Simulation summary

triclinic C5H13N3O4S (P-1, triclinic)
functional: r²SCAN+rVV10
CBM effective mass: 4.70 mₑ

orthorhombic Br3Cd2Cl4Rb3 (Immm, orthorhombic)
functional: r²SCAN+rVV10
V_zz(Cd): -2.20 ×10²¹ V/m²
asymmetry parameter η of the Cd EFG tensor: 0.86

orthorhombic ordered GeSe0.75S0.25 (Pmn21, orthorhombic)
functional: r²SCAN + spin-orbit coupling
valence-band spin splitting: 9 meV
energy separation of the spin-split conduction bands: 52 meV

monoclinic La3NSb3 (C2/m, monoclinic)
functional: r²SCAN+rVV10
density of electronic states at ε_F: 0.29 per eV per atom

V5Ru6Pt (Immm)
functional: r2SCAN
3d-projected local density of states at the Fermi level per eV per vanadium atom: 0.89
4d-projected local density of states at the Fermi level per eV per ruthenium atom: 0.55
5d-projected local density of states at the Fermi level per eV per platinum atom: 0.54

orthorhombic CdNaO4V (Cmcm, orthorhombic)
functional: r2SCAN
B/G ratio: 2.54
speed of longitudinal sound waves: 5.59 km/s
shear sound velocity: 2.84 km/s
mean sound speed: 3.18 km/s
Debye temperature: 399 K
minimum phonon thermal conductivity: 1.1 W/mK

tetragonal As2Mn2Ra (I4/mmm, tetragonal)
functional: r²SCAN+rVV10
separation of the two highest valence bands in the VBM spin channel: 0.05 eV

tetragonal Al2FeLaZn (P4/mmm, tetragonal)
functional: r2SCAN
formation energy per atom: -0.26 eV/atom

tetragonal Ru2ZnZr (P4/mmm, tetragonal)
functional: r2SCAN
small-sphere absorption in water over the 400–700 nm range: 11 μm²/μm³
small-sphere absorption in water over the 700–1350 nm range: 7.0 μm²/μm³

La3Au9In2 (Immm)
functional: r2SCAN
unscreened plasma energy of the conduction electrons: 3.62 eV
unscreened plasma energy (minimum over polarisation directions): 3.36 eV
lowest volume plasmon energy E_p: 11.35 eV
plasmonic quality factor −ε_1/ε_2 at 633 nm: 0.61
solar absorptance at zero transmittance: 36 %
daylight transmittance of a 10 nm film: 32 %

La2Ru3B5 (C2)
functional: r2SCAN
B 2p PDOS per atom integrated over occupied states: 2.3
centre of gravity of the occupied B 2p states with respect to the Fermi energy: -4.21 eV

monoclinic Al11Mg17Sn (Cm, monoclinic)
functional: r2SCAN
resistivity–mean free path product along the worst axis: 22.1 ×10⁻¹⁶ Ω m²

V12Ge3P (Pmmm)
functional: r2SCAN
formation energy per atom: -0.46 eV/atom

monoclinic CsNbSe4Sr (P21/m, monoclinic)
functional: r²SCAN+rVV10
energy above the convex hull: 20 meV atom⁻¹
energy of cohesion: 4.40 eV/atom
ρ_calc: 4.39 g/cm³

tetragonal PdRuSc6 (I4/mmm, tetragonal)
functional: r2SCAN
Sc 3d PDOS per atom integrated over occupied states: 1.8
centre of gravity of the occupied Sc 3d states with respect to the Fermi energy: -1.31 eV
Ru 4d PDOS per atom integrated over occupied states: 7.6
centre of gravity of the occupied Ru 4d states with respect to the Fermi energy: -2.09 eV
Pd 4d PDOS per atom integrated over occupied states: 9.3
centre of gravity of the occupied Pd 4d states with respect to the Fermi energy: -3.92 eV

Fe2WAl (P4/mmm)
functional: r2SCAN
avg. Bader charge (Fe): -0.79 e
avg. Bader charge (W): 0.19 e
avg. Bader charge (Al): 1.38 e

hexagonal Ga5In5Sn (P-6m2, hexagonal)
functional: r2SCAN
interband ε_2 at 3 eV: 6.4
interband ε_2 at 5 eV: 1.4

tetragonal AlSiTc (P4/nmm, tetragonal)
functional: r²SCAN shifted to the HSE06 gap
long-wavelength index of refraction: 3.94
electronic dielectric constant: 15.5
refractive index n (λ = 589 nm): 4.56
long-wavelength birefringence: 0.263
double refraction for 589 nm light: 0.349
direct optical absorption onset E_onset at 1 μm⁻¹: 1.81 eV

ScZrRhCu (F-43m)
functional: r2SCAN
CIELAB lightness: 72
color coordinate a*: 0.00
b* (CIELAB color): 15
C*_ab: 15

Ca2Ni2Ge3 (Cmcm)
functional: r2SCAN
V_zz(Ni): -2.52 ×10²¹ V/m²
asymmetry parameter η of the Ni EFG tensor: 0.21
unsigned quadrupole coupling constant (QCC) of Ni: 9.86 MHz
highest zero-field quadrupole resonance frequency of the Ni nuclei: 4.97 MHz

orthorhombic Co4Ir3 (Immm, orthorhombic)
functional: r2SCAN
modulus of the Co atomic spin moment with SO coupling: 1.99 Bohr magnetons

CaSeO4 (I41/amd)
functional: r2SCAN
elastic stiffness C11: 139 GPa
elastic stiffness C12: 19.1 GPa
elastic stiffness C13: 49.1 GPa
elastic stiffness C33: 196 GPa
elastic stiffness C44: 39.2 GPa
elastic stiffness C66: 8.1 GPa

Y2CoPt (Amm2)
functional: r2SCAN
resistivity–mean free path product along the worst axis: 43.7 ×10⁻¹⁶ Ω m²

orthorhombic SiTe3Y4 (Cmmm, orthorhombic)
functional: r²SCAN+rVV10
volume: 28.1 Å³ per atom